When Pt9CuZn2 (P4/mmm, #123) is calculated with DFT (r2SCAN), the near-Fermi-level density of states (DOS, window half-width ≈ 0.4 eV) is 0.736 states/eV per atom.
When Sc2FeSi2 (C2/m, #12) is calculated with r2SCAN+SOC, the near-Fermi-level density of states (DOS, window half-width ≈ 0.4 eV) is 0.600 states/eV per atom.
When Zn substituting for In (site 2 of 2) in Pd12AuIn3 (P4/mmm) (1 in 6) is calculated with DFT-PBEsol, the near-Fermi-level density of states (DOS, window half-width ≈ 0.4 eV) is 0.825 states/eV per atom.
We ran hybrid DFT (HSE06) on a neutral H interstitial in CrAl8 (I4/mmm) (27-atom cell) and found that its near-Fermi-level density of states (DOS, window half-width ≈ 0.4 eV) is 0.348 states/eV per atom, its spin polarization near the Fermi level is 4.88 %, its net spin magnetic moment per cell is 11.61 μ_B and its largest atomic spin magnetic moment is 3.636 μ_B.
When a neutral missing Se atom (VSe) (site 2 of 2) in PdNi3Se6 (R3, #146) (supercell size: 30 atoms) is calculated with BEEF-vdW, the near-Fermi-level density of states (DOS, window half-width ≈ 0.4 eV) is 0.625 states/eV per atom.
When a neutral missing Zr atom (VZr) in Zr2TiGe2 (P4/mbm, #127) (supercell size: 30 atoms) is calculated with DFT-PBEsol, the near-Fermi-level density of states (DOS, window half-width ≈ 0.4 eV) is 0.846 states/eV per atom.
When a neutral missing Pd atom (VPd) in ScPdAuAg (I-4m2, #119) (supercell size: 32 atoms) is calculated with r2SCAN+SOC, the near-Fermi-level density of states (DOS, window half-width ≈ 0.4 eV) is 0.427 states/eV per atom.
When Y-site Sc (ScY) (site 2 of 2) in Y6As5S (C2/m, #12) (1/18 substitution) is calculated with DFT (r2SCAN), the near-Fermi-level density of states (DOS, window half-width ≈ 0.4 eV) is 0.169 states/eV per atom.
When a neutral missing Ge atom (VGe) (6-fold site) in SrNiGe3 (I4mm, #107) (supercell size: 25 atoms) is calculated with SG4, the near-Fermi-level density of states (DOS, window half-width ≈ 0.4 eV) is 0.396 states/eV per atom.
We ran DFT (LDA) on Cu2Cr3SbSe8 (R-3m, #166) and found that its near-Fermi-level density of states (DOS, window half-width ≈ 0.4 eV) is 0.381 states/eV per atom, its spin polarization near the Fermi level is 40.03 % and its largest atomic spin magnetic moment is 3.056 μ_B.
When N-site P (PN) in Ca3GaN (Pm-3m, #221) (1/7 substitution) is calculated with hybrid DFT (HSE06) (remark: doubtful: the average over energy may be far from the value at the Fermi level itself, and can even change the other way), the near-Fermi-level density of states (DOS, window half-width ≈ 0.4 eV) is 0.506 states/eV per atom.
We ran hybrid DFT (HSE06) on Sc3Ru2Ga (P4/mmm, #123) and found that its near-Fermi-level density of states (DOS, window half-width ≈ 0.4 eV) is 0.369 states/eV per atom, its Hill-averaged shear modulus GH is 68.82 GPa, its Hill Young's modulus EH is 174.6 GPa, its elastic modulus C11 is 235.0 GPa, its elastic modulus C12 is 69.81 GPa and its elastic modulus C13 is 84.44 GPa.
We ran DFT-PBEsol on Sb-site As (AsSb) in Sc2SbSe (P-6m2, #187) (1/12 substitution) and found that its near-Fermi-level density of states (DOS, window half-width ≈ 0.4 eV) is 0.516 states/eV per atom.
When Sr2Au4InSn3 (P-4m2, #115) is calculated with hybrid DFT (HSE06), the near-Fermi-level density of states (DOS, window half-width ≈ 0.4 eV) is 0.344 states/eV per atom.
We ran hybrid DFT (HSE06) on TiRh3 (Pm-3m, #221) and found that its near-Fermi-level density of states (DOS, window half-width ≈ 0.4 eV) is 0.593 states/eV per atom.
We ran r2SCAN-L on RhAgCu5Ta (P4/mmm, #123) (remark: doubtful: the cells may differ in a second way, such as a distortion that only some of them made, so their differences needn't come from the stated change) and found that its near-Fermi-level density of states (DOS, window half-width ≈ 0.4 eV) is 0.671 states/eV per atom.
We ran rev-vdW-DF2 on La2Rh3CuAl4 (P-4m2, #115) and found that its near-Fermi-level density of states (DOS, window half-width ≈ 0.4 eV) is 0.725 states/eV per atom.
We ran OFR2 on CdYCu (P-62m, #189) and found that its near-Fermi-level density of states (DOS, window half-width ≈ 0.4 eV) is 0.700 states/eV per atom.
When a neutral missing Al atom (Va_Al) in V2CoAl (I4/mmm, #139) (supercell size: 32 atoms) is calculated with DFT (r2SCAN), the near-Fermi-level density of states (DOS, window half-width ≈ 0.4 eV) is 0.765 states/eV per atom, the spin polarization near the Fermi level is 1.67 %, the net spin magnetic moment per cell is 4.78 μ_B and the largest atomic spin magnetic moment is 0.892 μ_B.
We ran r2SCAN+SOC on a neutral In interstitial in SrLa5In6 (Immm) (24-atom cell) and found that its near-Fermi-level density of states (DOS, window half-width ≈ 0.4 eV) is 0.664 states/eV per atom.
We ran DFT-PBEsol on Ta-site Zr (ZrTa) (site 1 of 2) in Ta2MoAlN2 (P21/m, #11) (1/8 substitution) and found that its near-Fermi-level density of states (DOS, window half-width ≈ 0.4 eV) is 0.352 states/eV per atom.
We ran AM05 on Nb2W2Mo3C7 (P3m1, #156) and found that its near-Fermi-level density of states (DOS, window half-width ≈ 0.4 eV) is 0.376 states/eV per atom.
When a neutral missing As atom (VAs) in BaNbNiAs2 (I-4m2, #119) (supercell size: 25 atoms) is calculated with DFT-PBEsol, the near-Fermi-level density of states (DOS, window half-width ≈ 0.4 eV) is 0.740 states/eV per atom.
When a neutral missing Te atom (VTe) in CuGa2Te4 (P-42m, #111) (supercell size: 28 atoms) is calculated with DFT-PBEsol, the near-Fermi-level density of states (DOS, window half-width ≈ 0.4 eV) is 0.376 states/eV per atom.
We ran DFT (r2SCAN) on Zn-site Co (CoZn) in Ni6Zn2N (P4/mmm, #123) (1/8 substitution) and found that its near-Fermi-level density of states (DOS, window half-width ≈ 0.4 eV) is 0.689 states/eV per atom, its spin polarization near the Fermi level is -31.84 %, its net spin magnetic moment per cell is 8.881 μ_B and its largest atomic spin magnetic moment is 2.217 μ_B.
When a neutral Ti vacancy in HfTiNi2Cu2Ga2 (P-4m2) (32-atom cell) is calculated with hybrid DFT (HSE06), the near-Fermi-level density of states (DOS, window half-width ≈ 0.4 eV) is 0.329 states/eV per atom.
We ran BEEF-vdW on Ge substituting for Sb (site 2 of 2) in Y5ScSb6 (C2/m) (1 in 18) and found that its near-Fermi-level density of states (DOS, window half-width ≈ 0.4 eV) is 0.206 states/eV per atom.
When TiV3O6 (R3m, #160) is calculated with MGGAC, the near-Fermi-level density of states (DOS, window half-width ≈ 0.4 eV) is 0.393 states/eV per atom.
We ran BLYP on TiTa2 (I4/mmm, #139) and found that its near-Fermi-level density of states (DOS, window half-width ≈ 0.4 eV) is 1.626 states/eV per atom.
When a neutral Si-on-Ge antisite (SiGe) in TaWGe2Si2 (P4/mmm, #123) (supercell size: 24 atoms) is calculated with DFT (LDA), the near-Fermi-level density of states (DOS, window half-width ≈ 0.4 eV) is 0.252 states/eV per atom.
We ran hybrid DFT (HSE06) on a neutral Ba vacancy (site 2 of 2) in Ba2NiP (R3m) (28-atom cell) and found that its near-Fermi-level density of states (DOS, window half-width ≈ 0.4 eV) is 0.466 states/eV per atom.
When a neutral Pt-on-Nb antisite in NbPtPd4 (Cmmm) (36-atom cell) is calculated with DFT-PBEsol (remark: doubtful: the average over energy may be far from the value at the Fermi level itself, and can even change the other way), the near-Fermi-level density of states (DOS, window half-width ≈ 0.4 eV) is 0.773 states/eV per atom.